Calculated properties

Q: What does r²SCAN give for a Zn atom (neighbours O at 1.94, 1.99, 2.00 and 2.02 Å; nearest metal Zn at 2.83 Å; 3.67 Å from the defect) at an O vacancy (charge +1; the missing O was bonded to 2 In and 1 Zn; nearest metals In at 2.1 Å, Zn at 2.4 Å, Zn at 2.8 Å, Zn at 3.7 Å and Ga at 4.0 Å) in a-InGaZnO4 (low density, 4.75 g/cc) (remark: a learned potential made the glass; this form is never the stable one in HSE06)?
A: The atomic s spin population ρ_s in the PAW sphere is 0.003 electrons, the p-projected spin density integrated over the atomic PAW sphere is 0.002 electrons and the d component of the site-projected spin magnetisation (PAW sphere) is 0.002 electrons.